Simulation summary

Within r²SCAN, Ti₄ZnSn (No. 12) is found to have a number of electrons in occupied 5p states per Sn atom of 3.3 and a band center ε_5p − E_F of occupied Sn states of -3.07 eV. CaSiTeO₆ (No. 163) was studied in r²SCAN, where its m* of holes parallel to the (001) plane equals 8.7 m_e and its effective mass of holes in the c direction equals 4.5 m_e. Within r²SCAN, Na₂TiSe₃ (No. 12) is found to have a splitting of the top two valence bands of 0.04 eV. Within r²SCAN, NiIr₂Zn₈ (No. 71) is found to have a perceptual lightness L* of 80, an a* (CIELAB colour) of 1, a b* of 5 and a colour coordinate C* (CIELAB) of 5. Within r²SCAN, Ba₃Ir₄In₄ (No. 217) is found to have a N(E_F) of 0.90 per eV per atom. Within r²SCAN, YRu₂Al₂B (No. 123) is found to have a perceptual lightness L* of 68, an a* (CIELAB colour) of 4, a b* of 3 and a colour coordinate C* (CIELAB) of 5. CaU₃P₄ (No. 65) was studied in r²SCAN, where its resistivity–mean free path product along the worst axis equals 36.6 ×10⁻¹⁶ Ω m² and its spin polarization P of the electric current equals -19 %. Within r²SCAN, MgRhPdAl (F-43m) is found to have a d_NN(Mg–Pd) of 2.64 Å, a d_NN(Mg–Rh) of 2.64 Å and a d_NN(Rh–Al) of 2.64 Å. Within r²SCAN, Sc₂Ga₃Al (No. 194) is found to have a resistivity–mean free path product along the worst axis of 15.6 ×10⁻¹⁶ Ω m². MnGa₂Al₆ (No. 189) was studied in r²SCAN, where its d_NN(Mn–Al) equals 2.57 Å and its d_NN(Ga–Al) equals 2.66 Å. Mg₂PtGa₆ (No. 12) was studied in r²SCAN, where its N_5d(E_F) of Pt in states/(eV·Pt atom) equals 0.23, its N_4s(E_F) of Ga in states/(eV·Ga atom) equals 0.099 and its N_4p(E_F) of Ga in states/(eV·Ga atom) equals 0.26. Zn3P2 (Ia-3) was studied in r²SCAN, where its average Bader charge of Zn equals 0.70 e and its average Bader charge of P equals -1.05 e. HoCu₂Ge₂ (No. 139) was studied in r²SCAN, where its real relative permittivity (n² − k²) at 633 nm equals -1.8 and its Im(ε) at 633 nm equals 16. C₅H₉NO (No. 14) was studied in r2SCAN+rVV10, where its d_NN(C–H) equals 1.09 Å, its d_NN(C–O) equals 1.23 Å and its d_NN(C–N) equals 1.35 Å. BiInSe₃ (No. 36) was studied in r2SCAN+rVV10, where its effective hole mass for density of states calculations equals 1.5 m_e, its valence-band effective DOS at 300 K equals 4.5e+19 cm⁻³ and its splitting of the top two valence bands equals 0.00 eV. Within r²SCAN, PmYbS₃ (No. 63) (remark: 4f levels left out) is found to have a calculated SOC-corrected band gap of 0.00 eV.